Q: What does GGA-PBEsol give for a neutral Fe vacancy in HfFe2Ge (Fm-3m) (32-atom cell)?
A: The computed gap between filled and empty levels is 0.000 eV.

Q: What does r²SCAN give for the point defect Hf_Ta in rhombohedral ordered Ta₀.₂₅Nb₀.₇₅W₀.₇₅Mo₀.₂₅ (No. 160) (1/4 substitution)?
A: The lattice constant a is 4.562 Å, the lattice constant c is 22.44 Å, the mean distance from the doped site to its 14 nearest neighbours is 3.008 Å and the change in volume per atom is 0.520 %.

Q: What does r2SCAN+rVV10 give for trigonal W₂MoVTe₈ (tungsten molybdenum vanadium telluride) (No. 156)?
A: The lattice constant a is 3.555 Å and the lattice constant c is 28.28 Å.

Q: What does GGA-PBEsol give for the (11-20) surface of SrCaNiZn (R3m) (8.3 Å film)?
A: The work function is 3.01 eV.

Q: What does LDA give for the point defect Pᵢ[0] in monoclinic Ga₄Al₄N₇P (No. 8) (32 atoms per supercell) (remark: doubtful)?
A: The net spin moment of the cell is 0.499 μB and the largest spin moment on one atom is 0.115 μB.

Q: What does GGA-PBEsol give for monoclinic intermetallic Ca₃Pd₂Sn₃(010) surface (No. 12) (thickness t = 11.5 Å)?
A: The density of states within about 0.2 eV of the Fermi level is 0.590 states/eV per atom.

Q: What does r²SCAN give for the point defect Vac_Al[0] (site 2 of 4) in trigonal intermetallic YZr₃Al₈ (No. 156) (pure-element reservoirs, 36-atom supercell)?
A: The formation energy is 2.60 eV.

Task: estimate the HSEsol result for monoclinic ordered Cd₀.₇₅Hg₀.₂₅S₀.₇₅Se₀.₂₅(010) surface (No. 8) (thickness t = 8.4 Å).
Answer: electron affinity 4.20 eV

Q: What does LDA give for a neutral Nb vacancy in ZrNbCo4 (F-43m) (24-atom cell)?
A: The density of states within about 0.4 eV of the Fermi level is 1.479 states/eV per atom, the spin polarisation near the Fermi level is -10.21 %, the net spin moment of the cell is 4.656 μB and the largest spin moment on one atom is 0.630 μB.

Q: What does GGA-PBEsol give for cubic intermetallic Pd₂AgSn(110) surface (No. 225) (thickness t = 9.0 Å)?
A: The work function is 4.78 eV.

Task: estimate the r2SCAN+D3(BJ)-ATM result for the point defect Vac_P[0] (site 6 of 7) in monoclinic ordered Ga₀.₈₇₅Al₀.₁₂₅P₀.₈₇₅As₀.₁₂₅ (No. 8) (32 atoms per supercell).
Answer: computed gap between filled and empty levels 0.000 eV

Q: What does r²SCAN give for Cu substituting for Mg (12-fold site) in Mg2Si (Pnma) (1 in 16)?
A: The substitution energy is 0.33 eV.